interface between Ir(001) and Y<sub>2</sub>Si<sub>2</sub>O<sub>7</sub>(110) by r2SCAN+rVV10 (remark: this method failed a lab check: a work of adhesion's change between two substrates) => work of separation 1.56 J m⁻², min(W<sub>sep</sub>, 2γ_metal) 1.56 J m⁻², contact angle (CA) 124 degrees
R-3m CdCl2(0001) on F-43m CdTe(100), fit 2 by r2SCAN+rVV10 with HSE06 band edges => band offset VBM(film) − VBM(substrate) -3.72 eV, band offset CBM(film) − CBM(substrate) -0.145 eV